the aqueous conversion of [FeF(H2O)5]⁺ (octahedral, quintet) to [FeF(H2O)4]⁺ (trigonal bipyramidal, quintet), balanced by liquid water | r²SCAN-D4/SMD//B3LYP-D4 with no outer waters (remark: not checked against measurements) | change in standard Gibbs free energy at 25 °C: 11.6 kJ mol⁻¹
aqueous conversion of [MoO2F2(OH)2]³⁻ (distorted octahedral, doublet) to [MoO3F2]³⁻ (trigonal bipyramidal, doublet), H₂O(l) used to balance the equation | LC-ωPBE-D3(BJ)/SMD//B3LYP-D4 with no outer waters (remark: not checked against measurements) | change in standard Gibbs free energy at 25 °C: 22.2 kJ mol⁻¹
aqueous conversion of [Ce(C2O4)(H2O)6]⁺ (dodecahedral, doublet, ligand bound by 2 carboxyl O) to [Ce(C2O4)(H2O)5]⁺ (capped trigonal prismatic, doublet, ligand bound by 2 carboxyl O), balanced by liquid water; ligand, in any protonation state: oxalate | PBE0-D3(BJ)/SMD//B3LYP-D4 with no outer waters (remark: not checked against measurements) | change in standard Gibbs free energy at 25 °C: -0.2 kJ mol⁻¹
aqueous conversion of [Mg(C2H6O7P2)(H2O)4] (octahedral, singlet, ligand bound by 2 phosphoryl O, protonated at alcohol O and phosphoryl O ×2) to [Mg(C2H6O7P2)(H2O)5] (octahedral, singlet, ligand bound by 1 phosphoryl O, protonated at alcohol O and phosphoryl O ×2), balanced by liquid water; ligand, in any protonation state: 1-hydroxyethane-1,1-diphosphonate | ωB97M-V/SMD//B3LYP-D4 with no outer waters (remark: not checked against measurements) | change in standard Gibbs free energy at 25 °C: 5.0 kJ mol⁻¹
aqueous conversion of [Cu(C6H5N3)(H2O)2]⁺ (distorted T-shaped, singlet, ligand bound by 1 ring N, protonated at ring N) to [Cu(C6H5N3)(H2O)]⁺ (linear, singlet, ligand bound by 1 ring N, protonated at ring N), balanced by liquid water; ligand, in any protonation state: benzotriazole | PBE0-D3(BJ)/SMD//B3LYP-D4 with no outer waters (remark: not checked against measurements) | change in standard Gibbs free energy at 25 °C: 0.8 kJ mol⁻¹
aqueous conversion of [Zr(OH)5(H2O)]⁻ (distorted octahedral, singlet) to [Zr(OH)5]⁻ (trigonal bipyramidal, singlet), H₂O(l) used to balance the equation | LC-ωPBE-D3(BJ)/SMD//B3LYP-D4 with no outer waters (remark: not checked against measurements) | change in standard Gibbs free energy at 25 °C: -2.6 kJ mol⁻¹
aqueous conversion of [Cu(C2H3N3)(H2O)5]²⁺ (octahedral, doublet, ligand bound by 1 ring N, protonated at ring N) to [Cu(C2H3N3)(H2O)4]²⁺ (square pyramidal, doublet, ligand bound by 1 ring N, protonated at ring N), balanced by liquid water; ligand, in any protonation state: 1,2,3-triazole | r²SCAN-D4/SMD//B3LYP-D4 with no outer waters (remark: not checked against measurements) | change in standard Gibbs free energy at 25 °C: 9.1 kJ mol⁻¹
the aqueous conversion of [Hf(C4H3O6)(OH)2(H2O)]⁻ (distorted octahedral, singlet, ligand bound by 1 alcohol O and 2 carboxyl O, protonated at alcohol O) to [Hf(C4H4O6)(OH)3]⁻ (octahedral, singlet, ligand bound by 1 alcohol OH and 2 carboxyl O, protonated at alcohol O and coordinated alcohol O), balanced by liquid water; ligand, in any protonation state: L-tartrate | ωB97M-V/SMD//B3LYP-D4 with no outer waters (remark: not checked against measurements) | change in standard Gibbs free energy at 25 °C: 4.9 kJ mol⁻¹